MnCoPt2 (P4/mmm)
functional: r2SCAN
interband ε2 (0.5 eV): 53
interband ε2 (0.75 eV): 30
interband ε2 (1 eV): 31
interband ε2 (1.25 eV): 34
interband ε2 (1.5 eV): 36
interband ε2 (2 eV): 30

tetragonal Rh3 Sb4 Sr2 Zn1 (P-4m2)
functional: r2SCAN
interband ε2 (0.5 eV): 55
interband ε2 (0.75 eV): 34
interband ε2 (1 eV): 24
interband ε2 (1.25 eV): 20
interband ε2 (1.5 eV): 14
interband ε2 (2 eV): 8.8

Au3Sn2Si (C2/c)
functional: r2SCAN
interband ε2 (3 eV): 11
interband ε2 (5 eV): 5.2

Ba3Rh4Ga4 (I-43m)
functional: r2SCAN
interband ε2 (0.5 eV): 68
interband ε2 (0.75 eV): 44
interband ε2 (1 eV): 16
interband ε2 (1.25 eV): 20
interband ε2 (1.5 eV): 23
interband ε2 (2 eV): 11

Sc4Ni3Zn (P4/mmm)
functional: r2SCAN
interband ε2 (3 eV): 11
interband ε2 (5 eV): 8.1

cubic ReO3
functional: r2SCAN
interband ε2 (0.5 eV): 5.2
interband ε2 (0.75 eV): 1.4
interband ε2 (1 eV): 0.54
interband ε2 (1.25 eV): 0.26
interband ε2 (1.5 eV): 0.14
interband ε2 (2 eV): 0.06

tetragonal Au1 Cu1 Ti2 (P4mm)
functional: r2SCAN
interband ε2 (3 eV): 15
interband ε2 (5 eV): 10

Ca2Pt5Ag5 (Pmmm)
functional: r2SCAN
interband ε2 (3 eV): 10
interband ε2 (5 eV): 4.6

tetragonal Al3 La4 O10 (I4/mmm)
functional: r2SCAN
interband ε2 (0.5 eV): 0.02
interband ε2 (0.75 eV): 0.67
interband ε2 (1 eV): 1.6
interband ε2 (1.25 eV): 2.7
interband ε2 (1.5 eV): 3.5
interband ε2 (2 eV): 1.6

Au4SnSb (C2/m)
functional: r2SCAN
interband ε2 (0.5 eV): 99
interband ε2 (0.75 eV): 75
interband ε2 (1 eV): 42
interband ε2 (1.25 eV): 34
interband ε2 (1.5 eV): 31
interband ε2 (2 eV): 18

orthorhombic Ba1 Bi3 In1 (Pmn21)
functional: r2SCAN+rVV10
interband ε2 (0.5 eV): 54
interband ε2 (0.75 eV): 49
interband ε2 (1 eV): 36
interband ε2 (1.25 eV): 27
interband ε2 (1.5 eV): 22
interband ε2 (2 eV): 17

tetragonal Ga2 Mg1 Pd9 (P4/mmm)
functional: r2SCAN
interband ε2 (0.5 eV): 83
interband ε2 (0.75 eV): 56
interband ε2 (1 eV): 34
interband ε2 (1.25 eV): 25
interband ε2 (1.5 eV): 24
interband ε2 (2 eV): 27

tetragonal Ge4 Mg2 Pt4 Sr1 (I-42m)
functional: r2SCAN
interband ε2 (3 eV): 14
interband ε2 (5 eV): 7.3

tetragonal Ag1 In2 Mg1 (I4/mmm)
functional: r2SCAN
interband ε2 (3 eV): 6.1
interband ε2 (5 eV): 1.7

tetragonal Al2 Ga1 Nb1 (I-4m2)
functional: r2SCAN
interband ε2 (3 eV): 27
interband ε2 (5 eV): 20

orthorhombic Hf5 Ru6 Ta1 (Immm)
functional: r2SCAN
interband ε2 (3 eV): 20
interband ε2 (5 eV): 14

monoclinic Au4 Bi2 Sr3 (C2/m)
functional: r2SCAN+rVV10
interband ε2 (3 eV): 8.4
interband ε2 (5 eV): 6.3

orthorhombic Au1 Ta2 W1 (Cmmm)
functional: r2SCAN
interband ε2 (0.5 eV): 57
interband ε2 (0.75 eV): 49
interband ε2 (1 eV): 51
interband ε2 (1.25 eV): 37
interband ε2 (1.5 eV): 29
interband ε2 (2 eV): 24

tetragonal Ir2 Nb1 Zn1 (I4/mmm)
functional: r2SCAN
interband ε2 (0.5 eV): 12
interband ε2 (0.75 eV): 9.3
interband ε2 (1 eV): 12
interband ε2 (1.25 eV): 12
interband ε2 (1.5 eV): 18
interband ε2 (2 eV): 26

tetragonal Ca2 Ge4 Pd3 Rh1 (P-4m2)
functional: r2SCAN
interband ε2 (3 eV): 5.8
interband ε2 (5 eV): 6.7

tetragonal Ba1 Ga3 Zn1 (I-4m2)
functional: r2SCAN
interband ε2 (0.5 eV): 69
interband ε2 (0.75 eV): 26
interband ε2 (1 eV): 15
interband ε2 (1.25 eV): 15
interband ε2 (1.5 eV): 18
interband ε2 (2 eV): 26

Ag2GaAl6 (Immm)
functional: r2SCAN
interband ε2 (0.5 eV): 158
interband ε2 (0.75 eV): 88
interband ε2 (1 eV): 55
interband ε2 (1.25 eV): 39
interband ε2 (1.5 eV): 33
interband ε2 (2 eV): 26

Ti2Au6In (C2/m)
functional: r2SCAN
interband ε2 (0.5 eV): 50
interband ε2 (0.75 eV): 39
interband ε2 (1 eV): 36
interband ε2 (1.25 eV): 30
interband ε2 (1.5 eV): 28
interband ε2 (2 eV): 24

orthorhombic Nb14 Pt1 Sn1 (Cmmm)
functional: r2SCAN
interband ε2 (3 eV): 18
interband ε2 (5 eV): 15